First-principles data

With r²SCAN, we obtain for ordered Hg0.25Zn0.75Te (No. 121) a magnetic moment of 0.00 Bohr magnetons per atom.
With optB86b-vdW, we obtain for PdTeSe (No. 164) a magnetic moment of 0.00 Bohr magnetons per atom.
Calculations on cubic perovskite CsCaF3 (Pm-3m) with r²SCAN yield a magnetic moment of 0.00 Bohr magnetons per atom.
With r²SCAN, we obtain for intermetallic MnNi4Ga3 (No. 166) a magnetic moment of 0.57 Bohr magnetons per atom.
With GGA-PBEsol, we obtain for niobium molybdenum oxide (NbMo2O6) (No. 136) a magnetic moment of 0.00 Bohr magnetons per atom.
Calculations on Sb3AsTe6 (No. 11) with r²SCAN yield a magnetic moment of 0.00 Bohr magnetons per atom.
Calculations on barium samarium molybdenum oxide (BaSm2Mo4O16) (No. 15) with HSE (remark: 4f moments left out) yield a magnetic moment of 0.00 Bohr magnetons per atom.
With HSEsol, we obtain for bismuth vanadium rhenium oxide (Bi7V8ReO32) (No. 1) (remark: the magnetic order is undecided) a magnetic moment of 0.08 Bohr magnetons per atom.
Calculations on cubic perovskite BaMoO3 (Pm-3m) with GGA-PBEsol yield a magnetic moment of 0.00 Bohr magnetons per atom.
Calculations on intermetallic Pd4AuIn (No. 123) with r²SCAN+rVV10 yield a magnetic moment of 0.00 Bohr magnetons per atom.
With r²SCAN, we obtain for lithium strontium niobium oxide (LiSr2Nb3O10) (No. 119) a magnetic moment of 0.00 Bohr magnetons per atom.
Calculations on barium phosphide (BaP3) (No. 12) with r²SCAN yield a magnetic moment of 0.00 Bohr magnetons per atom.
With r²SCAN, we obtain for barium silver gold oxide (Ba4AgAuO6) (No. 63) a magnetic moment of 0.00 Bohr magnetons per atom.
With r²SCAN+rVV10, we obtain for intermetallic CoZn4 (No. 198) a magnetic moment of 0.00 Bohr magnetons per atom.
Calculations on intermetallic Ti2NbBi (No. 131) with r²SCAN yield a magnetic moment of 0.44 Bohr magnetons per atom.
Calculations on intermetallic Tb2NiRh2 (No. 64) with GGA-PBEsol (remark: 4f moments left out) yield a magnetic moment of 0.00 Bohr magnetons per atom.